Computed values

compound & system & theory & remark & result \\
\hline
nonpolar o-phase (Pbcn) Hf₀.₅Zr₀.₅O₂ (010) film with 6 layers of metal ions and vacuum on both sides & indexed on a 4.9 × 5.7 × 5.2 Å cell, Hf and Zr in alternate planes, with 1 H2O taken up on each face per 26 Å² cell & r2SCAN+rVV10 & not checked against measurements; it may have no barrier to the lower form; sensitive to the arrangement of H; only metastable & effective coordination number (ECoN) of cation layer 1 from the higher-vacuum-level surface 5.2; effective coordination number (ECoN) of cation layer 2 from the higher-vacuum-level surface 5.8; effective coordination number (ECoN) of cation layer 3 from the higher-vacuum-level surface 5.8; effective coordination number (ECoN) of cation layer 4 from the higher-vacuum-level surface 5.8; effective coordination number (ECoN) of cation layer 5 from the higher-vacuum-level surface 5.8; effective coordination number (ECoN) of cation layer 6 from the higher-vacuum-level surface 5.2 \\
Pmn21-HfO₂ (polar orthorhombic) as a freestanding (100) slab 3 cation layers thick & indexed on a 3.4 × 5.1 × 3.8 Å cell, bare & r2SCAN+rVV10 & not checked against measurements; it may have no barrier to the lower form; only metastable & effective co-ordination number of cation layer 1, counting inwards from each face and averaging the two 4.9; effective co-ordination number of cation layer 2, counting inwards from each face and averaging the two 5.4 \\
a free-standing (010) film of 8 cation layers cut from polar orthorhombic (Pca21) ZrO2 & polar axis c, with 2 H2O taken up on each face per 27 Å² cell & r2SCAN+rVV10 & not checked against measurements & effective co-ordination number of cation layer 1, counting inwards from each face and averaging the two 6.7; effective co-ordination number of cation layer 2, counting inwards from each face and averaging the two 6.8; effective co-ordination number of cation layer 3, counting inwards from each face and averaging the two 6.8; effective co-ordination number of cation layer 4, counting inwards from each face and averaging the two 6.8 \\
unsupported orthorhombic TiO₂(110) film (α-PbO₂ type, Pbcn, 6 cation layers) & indexed on a 4.5 × 5.5 × 4.9 Å cell, bare & r2SCAN+rVV10 & not checked against measurements & effective co-ordination number of cation layer 1, counting inwards from each face and averaging the two 5.1; effective co-ordination number of cation layer 2, counting inwards from each face and averaging the two 5.7; effective co-ordination number of cation layer 3, counting inwards from each face and averaging the two 5.7 \\